Simulation summary

Z phase (CrNbN) was studied in GGA-PBEsol, where its net magnetic moment μ equals 0.0 Bohr magnetons per atom.

Si₁₅BC₁₆ in P3m1, #156 was studied in r2SCANh, where its theoretical band gap Eg equals 0.0 eV.